MnNi15Zn4 [P4/mmm] by r²SCAN => shear modulus 81 GPa, Young's modulus 213 GPa
Al5As3Se3 [Cm] by r2SCAN+rVV10 => shear modulus 34 GPa, Young's modulus 84 GPa
Ca3UO6 [R-3] by r²SCAN => shear modulus 43 GPa, Young's modulus 114 GPa
lithium palladium oxide Li2PdO3 [C2/m] by r²SCAN => shear modulus 66 GPa, Young's modulus 168 GPa
yttrium gallium oxide Y4Ga2O [I4/mmm] by r2SCAN+rVV10 => shear modulus 53 GPa, Young's modulus 129 GPa
huntite-type PrFe3(BO3)4 by r2SCAN+U => shear modulus 56 GPa, Young's modulus 151 GPa
magnesium nickel oxide Mg3NiO4 [Pm-3m] by r2SCAN+U+rVV10 => shear modulus 131 GPa, Young's modulus 316 GPa
yttrium aluminum carbide Y5Al3C4 [C2/m] by r²SCAN => shear modulus 55 GPa, Young's modulus 137 GPa
chrysoberyl-type BeCr2O4 by r2SCAN+rVV10 => shear modulus 127 GPa, Young's modulus 321 GPa
Bi2InS4 [R-3m] by r2SCAN+rVV10 => shear modulus 14 GPa, Young's modulus 36 GPa
GeAs2Se4 [R-3m] by r2SCAN+D4 => shear modulus 27 GPa, Young's modulus 67 GPa
SeOF2 [Pca2_1] by r2SCAN+rVV10 => shear modulus 7 GPa, Young's modulus 19 GPa
Sc6Se2S [P21/c] by r²SCAN => shear modulus 43 GPa, Young's modulus 107 GPa
praseodymium vanadium oxide PrVO3 [Pnma] by r2SCAN+rVV10 => shear modulus 75 GPa, Young's modulus 198 GPa
magnesium niobium oxide Mg4Nb2O9 [P-3c1] by r2SCAN+rVV10 => shear modulus 82 GPa, Young's modulus 210 GPa
Tl6SnBr8 [R-3] by r2SCAN+rVV10 => shear modulus 4 GPa, Young's modulus 12 GPa